Simulation summary

Compound & Space group & Case & Functional & Carbon-13 contact hyperfine coupling [MHz] & Axial component b of the carbon-13 hyperfine tensor (A∥ = a + 2b) [MHz] & N↑ − N↓ in the atom's Voronoi cell [electrons] & net s-electron spin within the atom's projector augmented-wave sphere [electrons] & p-orbital spin population in the atom's PAW sphere [electrons] \\
\hline
4H-SiC & P63mc & Ti on Si's site next to a vacancy of C, 4H polytype, charge +1, spin 1/2, on the hexagonal site of C and the quasi-cubic site of Si, about Cs symmetry, nucleus: C with 4 Si at 1.88 to 1.90 Å, 5.74 Å from the atom with the most spin & HSE06 & 7.84 & 1.24 & 0.012 & 0.001 & 0.006 \\
C & Fd-3m & fluorine substitutional, charge -1, spin 1, about C3v symmetry, nucleus: C with 4 C at 1.46 to 1.55 Å, 1.46 Å from the atom with the most spin, mean of 3 alike & HSE06 & -11.4 & 0.53 & -0.007 & -0.004 & -0.015 \\